{"formula": "3C-SiC", "case": "Ag_C defect", "xc": "r2SCAN", "r_min(Ag–Si), charge state q = +2 [Å]": 2.32, "off-centre displacement of the Ag atom at charge +2 [Å]": 0.38, "r_min(Ag–Si), charge state q = +1 [Å]": 2.33, "off-centre displacement of the Ag atom at charge +1 [Å]": 0.44}
{"formula": "gas-phase reaction Nb(CH3)3Cl2 → Nb(CH2)(CH3)Cl2 + CH4", "xc": "RPBE//PBE0-D3(BJ)", "remark": "the same calculation in ωB97M-V missed its lab check on main-group barriers", "activation enthalpy at 298 K (one step) [kJ mol⁻¹]": 136.2}
{"formula": "HfZrO4", "sg": "Cmmm", "case": "interstitial Cr", "xc": "DD-RSH-CAM", "remark": "a lower state may be missing; a further charge may be stable; this method missed its lab check", "highest stable defect charge state [e]": 4, "minimum stable charge state [e]": 0.00}
{"formula": "amorphous Si3N4 with 4.3 NH2 and 4.3 NH per nm²", "case": "reaction N-H* + SiMe2(C2H4CF3)(NMe2) → N-SiMe2(C2H4CF3)* + HNMe2 (SiMe2(C2H4CF3)(NMe2) = (dimethylamino)dimethyl(3,3,3-trifluoropropyl)silane), 1.16 nm² cell", "xc": "r2SCAN+rVV10", "remark": "this method missed its lab check on barriers; its edge-sharing tetrahedra may be unusually reactive; one patch of a glass that a learned potential made; the slab has a lower form", "activation energy from the adsorbed state [eV]": 1.38, "ΔE_TS (vs. separated reactants) [eV]": 0.49}